DFT results

DFT (r2SCAN) gives an O atom (bonded to 3 In and 1 Zn; 2.93 Å from the defect) at an O vacancy (charge 0; the missing O was bonded to 1 In and 2 Ga; nearest metals In at 1.3 Å, Ga at 1.8 Å, Ga at 2.4 Å, In at 3.3 Å and Zn at 3.5 Å) in amorphous oxide with a metal composition of In:Ga:Zn = 2:3:1 (remark: such values missed their lab check; a learned potential made the glass) a NQCC C_Q for ¹⁷O of -2.89 MHz and a η$_{Q}$ of 0.47.

DFT (r2SCAN) gives an O atom (neighbours Ga at 1.83 Å (which has 4 O), Ga at 1.86 Å (4 O), In at 2.27 Å (5 O); 3.31 Å from the defect) at an O vacancy (charge 0; the missing O was bonded to 3 Ga; nearest metals Ga at 1.7 Å, Ga at 2.2 Å, Ga at 2.2 Å, Ga at 3.4 Å and Ga at 3.5 Å) in amorphous indium-gallium oxide (1:5 In:Ga) (remark: such values missed their lab check; a learned potential made the glass; includes a lasting rearrangement of the glass) a NQCC C_Q for ¹⁷O of 5.46 MHz and a η$_{Q}$ of 0.15.

HSE06 on r2SCAN geometries gives an O atom (bonded to 3 In; 2.67 Å from the defect) at interstitial H (charge -1; as H on metal; nearest metals In at 1.8 Å, In at 1.9 Å, Zn at 2.9 Å, In at 3.0 Å and In at 3.2 Å) in amorphous indium-zinc oxide (2:1 In:Zn) (remark: such values missed their lab check; a learned potential made the glass; usually not the lowest form at this charge) a NQCC C_Q for ¹⁷O of 4.82 MHz.

LAK on r2SCAN geometries gives an O atom (bonded to 1 Ga and 2 Zn; 3.51 Å from the defect) at an O vacancy with one H 4.0 Å away (charge -1; as H on metal; the missing O was bonded to 1 Ga and 2 Zn; the metals nearest to the vacant site are Zn at 1.4 Å, Zn at 1.7 Å, Ga at 2.1 Å, Ga at 3.1 Å and Zn at 3.2 Å) in amorphous gallium-zinc oxide (1:2 Ga:Zn) (remark: such values missed their lab check; a learned potential made the glass; metals trap two of the electrons, and in HSE06 such forms are almost never as stable as charge +1) a NQCC C_Q for ¹⁷O of 4.44 MHz.

LAK on r2SCAN geometries gives an O atom (bonded to 2 In and 1 Ga; to 3 In and 1 Ga without the defect; 2.79 Å from the defect) at an O vacancy (charge +2; the missing O was bonded to 4 In; nearest metals In at 2.3 Å, In at 2.3 Å, In at 2.5 Å, In at 2.7 Å and Ga at 3.8 Å) in amorphous indium-gallium oxide (2:1 In:Ga) (remark: such values missed their lab check; a learned potential made the glass; the sign means little, as η is near 1) a NQCC C_Q for ¹⁷O of -4.14 MHz.

HSE06 on r2SCAN geometries predicts that an O atom (bonded to 2 In and 2 Zn; 2.61 Å from the defect) at an O vacancy (charge +2; the missing O was bonded to 4 In; nearest metals In at 2.3 Å, In at 2.4 Å, In at 2.4 Å, Zn at 2.8 Å and In at 3.3 Å) in amorphous In-Ga-Zn oxide (In:Ga:Zn = 1:1:2) (remark: such values missed their lab check; a learned potential made the glass; includes a lasting rearrangement of the glass) has a NQCC C_Q for ¹⁷O of 3.09 MHz.

DFT (r2SCAN) gives an O atom (bonded to 1 In and 2 Ga at 1.83 to 2.09 Å) in amorphous oxide with a metal composition of In:Ga:Zn = 2:1:2 (no defects, quench #5) (remark: such values missed their lab check; a learned potential made the glass) a NQCC C_Q for ¹⁷O of 5.43 MHz and a η$_{Q}$ of 0.06.

DFT (r2SCAN) gives an O atom (bonded to 1 In and 2 Zn at 1.88 to 2.04 Å) in amorphous In-Ga-Zn oxide (In:Ga:Zn = 2:1:3) (defect-free, quenched sample 5) (remark: such values missed their lab check; a learned potential made the glass) a NQCC C_Q for ¹⁷O of 4.79 MHz and a η$_{Q}$ of 0.20.

LAK on r2SCAN geometries predicts that an O atom (bonded to 1 Ga and 3 Zn; 2.96 Å from the defect) at an O vacancy with one H 4.0 Å away (charge -1; as H on metal; the missing O was bonded to 2 Ga and 2 Zn; the metals nearest to the vacant site are Ga at 1.3 Å, Zn at 1.8 Å, Zn at 2.1 Å, Zn at 3.2 Å and Zn at 3.4 Å) in amorphous gallium-zinc oxide (1:1 Ga:Zn) (remark: such values missed their lab check; a learned potential made the glass; metals trap two of the electrons) has a NQCC C_Q for ¹⁷O of 2.64 MHz.

LAK on r2SCAN geometries predicts that an O atom (bonded to 1 Ga and 2 Zn; 3.91 Å from the defect) at interstitial H (charge +1; as a hydroxyl; nearest metals Ga at 2.3 Å, Ga at 2.6 Å, Ga at 2.7 Å, Ga at 3.1 Å and Ga at 3.3 Å) in amorphous gallium-zinc oxide (2:1 Ga:Zn) (remark: such values missed their lab check; a learned potential made the glass; includes a lasting rearrangement of the glass) has a NQCC C_Q for ¹⁷O of 3.59 MHz.

LAK on r2SCAN geometries predicts that an O atom (bonded to 4 In; 3.93 Å from the defect) at interstitial H (charge -1; as H on metal; nearest metals In at 1.8 Å, In at 2.0 Å, In at 3.1 Å, In at 3.2 Å and In at 3.2 Å) in a-In$_{2}$O$_{3}$ (remark: such values missed their lab check; a learned potential made the glass; usually not the lowest form at this charge) has a NQCC C_Q for ¹⁷O of -1.84 MHz.

HSE06 on r2SCAN geometries gives an O atom (bonded to 1 In and 2 Ga at 1.85 to 2.12 Å) in amorphous oxide with a metal composition of In:Ga:Zn = 5:1:3 (no defects, quench #5) (remark: such values missed their lab check; a learned potential made the glass) a NQCC C_Q for ¹⁷O of 5.52 MHz.

HSE06 on r2SCAN geometries gives an O atom (neighbours Ga at 1.86 Å (which has 5 O), Zn at 2.08 Å (5 O), In at 2.25 Å (5 O); 3.36 Å from the defect) at an O vacancy with one H 3.2 Å away (charge -1; as H on metal; the missing O was bonded to 3 In and 1 Ga; the metals nearest to the vacant site are Zn at 1.4 Å, In at 1.8 Å, In at 2.3 Å, Ga at 3.0 Å and Ga at 3.5 Å) in reduced-density amorphous InGaZnO$_{4}$ (ρ = 5.53 g cm⁻³) (remark: such values missed their lab check; a learned potential made the glass; metals trap two of the electrons, and in HSE06 such forms are almost never as stable as charge +1; includes a lasting rearrangement of the glass) a NQCC C_Q for ¹⁷O of 5.28 MHz and a η$_{Q}$ of 0.78.

LAK on r2SCAN geometries predicts that an O atom (bonded to 2 In and 2 Zn; 3.15 Å from the defect) at interstitial H (charge -1; as H on metal; nearest metals Zn at 1.6 Å, In at 1.9 Å, Zn at 2.2 Å, Zn at 3.1 Å and In at 3.2 Å) in amorphous indium-zinc oxide (1:5 In:Zn) (remark: such values missed their lab check; a learned potential made the glass; usually not the lowest form at this charge; includes a lasting rearrangement of the glass) has a NQCC C_Q for ¹⁷O of -3.14 MHz.

DFT (r2SCAN) predicts that an O atom (bonded to 3 Ga at 1.82 to 2.00 Å) (the lower in coupling of 2 such) in amorphous Ga2O3 (defect-free, quenched sample 7) (remark: such values missed their lab check; a learned potential made the glass) has a NQCC C_Q for ¹⁷O of 5.90 MHz and a η$_{Q}$ of 0.66.

DFT (r2SCAN) predicts that an O atom (bonded to 1 In and 3 Zn; 1.74 Å from the defect) at interstitial H (charge -1; as a hydroxyl; nearest metals Zn at 2.4 Å, Zn at 2.4 Å, Zn at 2.4 Å, Zn at 2.4 Å and In at 2.5 Å) in amorphous In-Zn oxide (In:Zn = 1:2) (remark: such values missed their lab check; a learned potential made the glass; it may ionize in a larger cell; metals trap two of the electrons, and in HSE06 such forms are almost never as stable as charge +1) has a NQCC C_Q for ¹⁷O of 2.44 MHz and a η$_{Q}$ of 0.46.